compound, case, functional, IAO net charge q(Fe) [e], q_IAO(cat) [e], IAO charge on the hydroxide ligand [e], mean q_IAO per H₂O ligand [e], partial charge on the most positive H atom from intrinsic atomic orbital analysis [e], atomic spin population of iron
aqueous species Fe(C₆H₄O₂)(OH)(H₂O)₂⁻, "distorted trigonal bipyramidal, quintet, ligand bound by 2 phenolic O; ligand, in any protonation state: catecholate", ωB97M-V/SMD//B3LYP-D4 with no outer waters, 1.36, -1.71, -0.79, 0.07, 0.429, 3.74